According to MACE-MPA-0 (machine-learned potential), tetragonal BaFe₂As₂ (+2.4% biaxial strain in the (001) plane) has a strain energy E_s of 5.653 meV per atom and an avg. in-plane stress (+ = tension) of 1.989 GPa.
At the MACE-MPA-0 (machine-learned potential) level, CeNO₄ [Cmcm, orthorhombic] (+3% uniaxial strain along [100]) shows a strain energy E_s of 1.362 meV per atom and a tension-positive uniaxial stress of 0.785 GPa.
At the DFT-PBEsol level, Ga2CS [R3m] (-1% uniaxial strain along [0001]) shows a strain energy E_s of 0.913 meV per atom and a tension-positive uniaxial stress of -1.570 GPa.
At the DFT-PBEsol level, Ag₂Se [Fm3̄m, cubic] (+2.4% biaxial strain in the (001) plane) shows a strain energy E_s of 1.678 meV per atom and an avg. in-plane stress (+ = tension) of 0.669 GPa.
According to MACE-MPA-0 (machine-learned potential), NbReGe₂Si₂ [Cm, monoclinic] (-1% biaxial strain in the (001) plane) has a strain energy E_s of 3.051 meV per atom and an avg. in-plane stress (+ = tension) of -3.466 GPa.
According to EAM (force field), FeNi₂ [Cmmm, orthorhombic] (-1.5% biaxial strain in the (100) plane) has a strain energy E_s of 6.373 meV per atom and an avg. in-plane stress (+ = tension) of -7.046 GPa.
At the r²SCAN+rVV10 level, W2Mo2Se7Te [Cm] (-0.75% biaxial strain in the (100) plane) shows a strain energy E_s of 1.688 meV per atom and an avg. in-plane stress (+ = tension) of -1.697 GPa.
At the SevenNet-l3i5 (machine-learned potential) level, Cd5S2SeTe2 [I-4m2] (-2.4% uniaxial strain along [001]) shows a strain energy E_s of 1.155 meV per atom and a tension-positive uniaxial stress of -0.481 GPa.
At the GFN1-xTB (tight binding) level, In₆SbAs₅ [P3m1, trigonal] (-3% uniaxial strain along [0001], other dimensions held) shows a strain energy E_s of 6.352 meV per atom and a tension-positive uniaxial stress of -2.302 GPa.
According to DFT-PBEsol, delafossite CuInO₂ (+0.75% biaxial strain in the (11-20) plane) has a strain energy E_s of 1.276 meV per atom and an avg. in-plane stress (+ = tension) of 1.993 GPa.
At the DFT-PBEsol level, Zr₃GeO₈ [I4̄2m, tetragonal] (+1.6% biaxial strain in the (001) plane) shows a strain energy E_s of 7.983 meV per atom and an avg. in-plane stress (+ = tension) of 7.575 GPa.
According to SevenNet-l3i5 (machine-learned potential), Ga6AlN7 [C2/m] (-0.5% biaxial strain in the (100) plane) has a strain energy E_s of 0.338 meV per atom and an avg. in-plane stress (+ = tension) of -1.172 GPa.
At the PET-OMat-S (machine-learned potential) level, GeSi₅N₈ [Pm, monoclinic] (-1.5% biaxial strain in the (001) plane) shows a strain energy E_s of 6.747 meV per atom and an avg. in-plane stress (+ = tension) of -6.689 GPa.
At the DFT (LDA) level, IrSi [P213] (+1% uniaxial strain along [001]) shows a strain energy E_s of 1.029 meV per atom and a tension-positive uniaxial stress of 2.501 GPa.
According to PET-OMAD-S (machine-learned potential), ScInAlN₃ [P3m1, trigonal] (-1.5% uniaxial strain along [1-100]) has a strain energy E_s of 2.560 meV per atom and a tension-positive uniaxial stress of -5.161 GPa.
According to DFT-PBEsol, GeSiC₂ [P3m1, trigonal] (+3.6% biaxial strain in the (11-20) plane) (remark: doubtful) has a strain energy E_s of 43.09 meV per atom.
According to PET-MAD-S 1.6 (machine-learned potential), Y₃Si₆N₁₁ [P4bm, tetragonal] (-1.5% biaxial strain in the (110) plane) has a strain energy E_s of 6.136 meV per atom and an avg. in-plane stress (+ = tension) of -5.582 GPa.
According to DFT-r2SCAN, GeSi2O6 [C2] (+1% biaxial strain in the (001) plane, other dimensions held) has a strain energy E_s of 0.338 meV per atom and an avg. in-plane stress (+ = tension) of 0.918 GPa.
At the PET-MAD-S 1.6 (machine-learned potential) level, InGaAsSb [Pmm2, orthorhombic] (+2.4% biaxial strain in the (001) plane, other dimensions held) shows a strain energy E_s of 11.15 meV per atom and an avg. in-plane stress (+ = tension) of 2.474 GPa.
According to SevenNet-l3i5 (machine-learned potential), orthorhombic MgSiN₂ (+3% uniaxial strain along [100]) has a strain energy E_s of 7.247 meV per atom and a tension-positive uniaxial stress of 7.203 GPa.
At the GFN1-xTB (tight binding) level, SnSi3 [P3m1] (+0.8% biaxial strain in the (0001) plane) shows a strain energy E_s of 1.146 meV per atom and an avg. in-plane stress (+ = tension) of 1.026 GPa.
According to SevenNet-0 (machine-learned potential), MgZnSn₂O₆ [R3, rhombohedral] (+2.4% biaxial strain in the (0001) plane) has a strain energy E_s of 12.36 meV per atom and an avg. in-plane stress (+ = tension) of 6.873 GPa.
At the DFT-PBEsol level, Li₈GeO₆ [R3̄, rhombohedral] (+1.6% biaxial strain in the (0001) plane) shows a strain energy E_s of 2.437 meV per atom and an avg. in-plane stress (+ = tension) of 3.486 GPa.
At the PET-OMAD-S (machine-learned potential) level, Mg₃Cd₂O₅ [I4/mmm, tetragonal] (+2.4% biaxial strain in the (100) plane) shows a strain energy E_s of 10.92 meV per atom and an avg. in-plane stress (+ = tension) of 6.335 GPa.
At the MACE-MPA-0 (machine-learned potential) level, FePt [Imm2, orthorhombic] (+5.4% shear strain between [100] and [010]) shows a strain energy E_s of 16.13 meV per atom and a shear stress of 6.782 GPa.
According to r²SCAN+D3(BJ), InGaPAs [P3m1, trigonal] (+3% biaxial strain in the (0001) plane, other dimensions held) has a strain energy E_s of 21.04 meV per atom and an avg. in-plane stress (+ = tension) of 4.472 GPa.
According to PET-MAD-S 1.6 (machine-learned potential), pyrite-type NiS₂ (+2% biaxial strain in the (001) plane, other dimensions held) has a strain energy E_s of 7.593 meV per atom and an avg. in-plane stress (+ = tension) of 3.935 GPa.
At the revPBE+D3(BJ) level, stannite Cu₂ZnSnS₄ (-1.6% uniaxial strain along [001]) shows a strain energy E_s of 0.704 meV per atom and a tension-positive uniaxial stress of -0.714 GPa.
At the DFT-r2SCAN level, MgIn₂HfO₆ [P3̄m1, trigonal] (+1.5% uniaxial strain along [11-20]) shows a strain energy E_s of 1.099 meV per atom and a tension-positive uniaxial stress of 1.845 GPa.
At the SevenNet-0+D3(BJ) (machine-learned potential) level, Hg₄SeTe₃ [P4̄3m, cubic] (-2.4% uniaxial strain along [111]) shows a strain energy E_s of -6.549 meV per atom and a tension-positive uniaxial stress of -0.350 GPa.
At the DFT-PBE level, MgZn₅O₆ [P3m1, trigonal] (+1% biaxial strain in the (0001) plane) shows a strain energy E_s of 1.632 meV per atom and an avg. in-plane stress (+ = tension) of 2.017 GPa.
At the DFT-PBEsol level, ScInN₂ [C2/m, monoclinic] (+3% biaxial strain in the (001) plane) (remark: doubtful) shows a strain energy E_s of 20.32 meV per atom.